r2SCAN-L run on AlCr3 (#223) finished: D(E) averaged from about 0.4 eV below to about 0.4 eV above E_F = 0.684 states/eV per atom
HSEsol run on RuRh2Al3 (P4/mmm), In substituting for Al (8-fold site), 1 in 12 finished: D(E) averaged from about 0.4 eV below to about 0.4 eV above E_F = 0.188 states/eV per atom
rev-vdW-DF2 run on PdPt5Te12 (#12), neutral missing Pt atom (VPt) (site 2 of 3), supercell of 36 atoms finished: D(E) averaged from about 0.4 eV below to about 0.4 eV above E_F = 0.386 states/eV per atom
HSE06 run on D022 VAl3 (I4/mmm), Hg substituting for Al (site 2 of 2), 1 in 27 finished: D(E) averaged from about 0.4 eV below to about 0.4 eV above E_F = 0.247 states/eV per atom
r²SCAN run on Ta4Zr3C7 (#2), neutral missing C atom (VC) (site 2 of 4), supercell of 42 atoms finished: D(E) averaged from about 0.4 eV below to about 0.4 eV above E_F = 0.236 states/eV per atom
SOGGA run on Nb2Ta2CN3 (#164), O substituting for N (ON) (next to 6 Ta), 8.33% O doping finished: D(E) averaged from about 0.4 eV below to about 0.4 eV above E_F = 0.346 states/eV per atom
PBEsol run on InTi2N MAX phase, Mg substituting for Ti (MgTi), on 1 of 16 sublattice sites finished: D(E) averaged from about 0.4 eV below to about 0.4 eV above E_F = 0.507 states/eV per atom
r²SCAN run on ZrPtGa2 (Pnma) finished: D(E) averaged from about 0.4 eV below to about 0.4 eV above E_F = 0.223 states/eV per atom